First-principles data

With optB88-vdW//r2SCAN+rVV10, we obtain for the reaction Si-H* + Si3H8 → Si-SiH(SiH3)2* + H2 on H-terminated Si(100)-(2×1), one H per surface dimer atom (1.18 nm² of surface per supercell) (remark: r2SCAN+rVV10 missed its lab check on barriers) an activation barrier relative to the adsorbed state of 2.24 eV and an E_TS − E(separated reactants) of 1.65 eV.

Calculations on the etch step (*O)3Si(OH) + H2O(g) + H2O(g) → (*O)2Si(OH)2 + *OH + H2O(g) (H2O breaking the Si-O back bond, with a second H2O as the proton's relay) on amorphous SiO2 slab with an areal density of 4.1 OH per nm² (1.45 nm² cell, Si site starting with 1.59, 1.61, 1.64 and 1.65 Å bonds to O) with ωB97M-V//r2SCAN+rVV10 (remark: r2SCAN+rVV10 missed its lab check on barriers; a higher saddle may lie on the way; one patch of a glass that a learned potential made; one site of one small amorphous model; the surface is metastable, as it has a lower form) yield an E_a from the adsorbed state of 1.40 eV, a transition-state energy vs. reactants at infinite separation of 0.13 eV and an E_TS − E_products(ads) of 1.78 eV.